Computed values

Calculations on a single gas-phase pair of neutral S and Cr atoms (lowest electronic state found, unrestricted calculation) with scalar-relativistic MP2 (remark: unlike r2SCAN's) yield a net number of unpaired electrons at 0.4 Å of 0.00, a net number of unpaired electrons at 0.8 Å of 2, a net number of unpaired electrons at 0.9 Å of 0.00, a net number of unpaired electrons at 1 Å of 0.00, a net number of unpaired electrons at 1.1 Å of 2 and a net number of unpaired electrons at 1.2 Å of 2.
With scalar-relativistic ωB97M-V, we obtain for a single gas-phase pair of neutral Al and Ta atoms (lowest electronic state found, unrestricted calculation) (remark: unlike r2SCAN's) a net number of unpaired electrons at 1.6 Å of 0.00, a net number of unpaired electrons at 1.8 Å of 0.00, a net number of unpaired electrons at 2 Å of 0.00, a net number of unpaired electrons at 2.2 Å of 4 and a net number of unpaired electrons at 2.4 Å of 4.
With scalar-relativistic r2SCAN, we obtain for a single gas-phase pair of neutral Be and Nb atoms (lowest electronic state found, unrestricted calculation) (remark: spin-contaminated, so the true ground state's may differ) a net number of unpaired electrons at 1.5 Å of 1, a net number of unpaired electrons at 1.6 Å of 3, a net number of unpaired electrons at 1.8 Å of 5, a net number of unpaired electrons at 2 Å of 5 and a net number of unpaired electrons at 2.2 Å of 5.
With scalar-relativistic r2SCAN, we obtain for a single gas-phase pair of neutral Al and Pt atoms (lowest electronic state found, unrestricted calculation) a net number of unpaired electrons at 0.25 Å of 1, a net number of unpaired electrons at 0.3 Å of 3, a net number of unpaired electrons at 0.35 Å of 3, a net number of unpaired electrons at 0.4 Å of 1, a net number of unpaired electrons at 0.45 Å of 1 and a net number of unpaired electrons at 0.5 Å of 3.
Calculations on a single gas-phase pair of neutral Si and K atoms (lowest electronic state found, unrestricted calculation) with scalar-relativistic Hartree-Fock (remark: unlike r2SCAN's) yield a net number of unpaired electrons at 0.7 Å of 3 and a net number of unpaired electrons at 2 Å of 3.
Calculations on an isolated pair of neutral N and Ti atoms (lowest electronic state found, spin-unrestricted) with scalar-relativistic PBE0 (remark: unlike r2SCAN's) yield a net number of unpaired electrons at 0.8 Å of 1.
With scalar-relativistic PBE0, we obtain for a single gas-phase pair of neutral La and Ir atoms (lowest electronic state found, unrestricted calculation) (remark: unlike r2SCAN's) a net number of unpaired electrons at 0.6 Å of 2.
With scalar-relativistic r2SCAN, we obtain for a single gas-phase pair of neutral C and Hg atoms (lowest electronic state found, unrestricted calculation) a net number of unpaired electrons at 1.8 Å of 2 and a net number of unpaired electrons at 2 Å of 2.